Na2CoSnI6 (No. 146) was studied in r²SCAN (remark: doubtful), where its me* equals 4.51 mₑ.

Within GGA-PBEsol, CaSc2SnO6 (R3) is found to have a me* of 0.57 mₑ.

Mg3Sn2Te5 (C2/m) was studied in r²SCAN, where its me* equals 0.25 mₑ.

MoTeSe (Cm) was studied in TASK (remark: doubtful), where its me* equals 0.85 mₑ.

CsKSe (No. 129) was studied in GGA-PBEsol, where its me* equals 0.27 mₑ.

Within TASK, Ag4Br3I (I-42m) is found to have a me* of 0.30 mₑ.

NaTaN2 (R-3m) was studied in rSCAN, where its me* equals 0.61 mₑ.

Within r²SCAN, B4P2AsSb (P-4m2) is found to have a me* of 0.30 mₑ.